{"formula": "PbSiC2", "sg": "P3m1", "case": "-2% biaxial strain in the (0001) plane", "xc": "PET-OMat-S (machine-learned potential)", "E_strained − E_unstrained [meV/atom]": 11.20, "mean in-plane stress σ∥ (positive = tensile) [GPa]": -6.105}
{"formula": "marcasite-type ruthenium diantimonide", "sg": "Pnnm", "case": "+2.4% equibiaxial strain in (001), other strain components zero", "xc": "DFT-PBE", "E_strained − E_unstrained [meV/atom]": 23.68, "mean in-plane stress σ∥ (positive = tensile) [GPa]": 6.871}
{"formula": "Ta10Ge3Si3", "sg": "Fmm2", "case": "+2.4% uniaxial strain along [100], other dimensions held", "xc": "MACE-MPA-0 (machine-learned potential)", "E_strained − E_unstrained [meV/atom]": 11.45, "longitudinal stress in uniaxial tension (+) or compression (−) [GPa]": 9.101}
{"formula": "orthorhombic Sn4S3Se", "sg": "Imm2", "case": "under uniaxial strain of -1% in the [100] direction", "xc": "rev-vdW-DF2", "E_strained − E_unstrained [meV/atom]": 0.556, "longitudinal stress in uniaxial tension (+) or compression (−) [GPa]": -0.672}
{"formula": "rhombohedral Ni4GeSi3", "sg": "R3", "case": "biaxially strained by -1.5% in the (11-20) plane", "xc": "MACE-MPA-0 (machine-learned potential)", "E_strained − E_unstrained [meV/atom]": 4.221, "mean in-plane stress σ∥ (positive = tensile) [GPa]": -3.871}
{"formula": "rhombohedral Mg2Cd2Zn3O7", "sg": "R3m", "case": "biaxially strained by -2.4% in the (0001) plane", "xc": "BLYP+D3", "E_strained − E_unstrained [meV/atom]": 9.061, "mean in-plane stress σ∥ (positive = tensile) [GPa]": -4.597}
{"formula": "tetragonal hafnium zirconate", "sg": "P-4m2", "case": "biaxially strained by -1.6% in the (001) plane", "xc": "DFT-PBEsol", "E_strained − E_unstrained [meV/atom]": 11.11, "mean in-plane stress σ∥ (positive = tensile) [GPa]": -9.981}
{"formula": "W2S3Se", "case": "atomically thin sheet, biaxial in-plane strain ε = +2%", "xc": "optB88-vdW", "E_strained − E_unstrained [meV/atom]": 11.80, "mean normal membrane stress (tension positive) [N/m]": 3.128}
{"formula": "rhombohedral RuCo3Si4", "sg": "R3", "case": "biaxially strained by -2% in the (0001) plane", "xc": "MACE-MPA-0 (machine-learned potential)", "E_strained − E_unstrained [meV/atom]": 12.15, "mean in-plane stress σ∥ (positive = tensile) [GPa]": -8.769}
{"formula": "In3GaSe4", "case": "atomically thin sheet, biaxial in-plane strain ε = +4%", "xc": "DFT-PBEsol", "E_strained − E_unstrained [meV/atom]": 22.31, "mean normal membrane stress (tension positive) [N/m]": 2.498}
{"formula": "tetragonal Fe3Co2Pt", "sg": "P4/mmm", "case": "biaxially strained by -0.75% in the (001) plane", "xc": "DFT-PBEsol", "remark": "doubtful", "E_strained − E_unstrained [meV/atom]": 0.610}
{"formula": "spinel CdCr2S4", "sg": "Fd-3m", "case": "+2.25% biaxial strain in the (001) plane, other dimensions held", "xc": "PET-OMat-S (machine-learned potential)", "E_strained − E_unstrained [meV/atom]": 9.940, "mean in-plane stress σ∥ (positive = tensile) [GPa]": 3.518}
{"formula": "tetragonal In2Fe2CSe", "sg": "P4mm", "case": "biaxially strained by +0.8% in the (001) plane", "xc": "PET-OMat-S (machine-learned potential)", "E_strained − E_unstrained [meV/atom]": 1.108, "mean in-plane stress σ∥ (positive = tensile) [GPa]": 1.171}
{"formula": "MnFeNi6", "sg": "P4/mmm", "case": "-3.6% biaxial strain in the (001) plane", "xc": "MEAM (force field)", "E_strained − E_unstrained [meV/atom]": 25.50, "mean in-plane stress σ∥ (positive = tensile) [GPa]": -10.74}
{"formula": "In2GaAlP4", "sg": "Cm", "case": "-1% biaxial strain in the (001) plane", "xc": "CHGNet 0.3.0 (machine-learned potential)", "E_strained − E_unstrained [meV/atom]": 0.793, "mean in-plane stress σ∥ (positive = tensile) [GPa]": -0.500}
{"formula": "NiAs-type titanium monoantimonide", "case": "under uniaxial strain of +1% in the [0001] direction", "xc": "PET-OMat-S (machine-learned potential)", "E_strained − E_unstrained [meV/atom]": 0.437, "longitudinal stress in uniaxial tension (+) or compression (−) [GPa]": 0.684}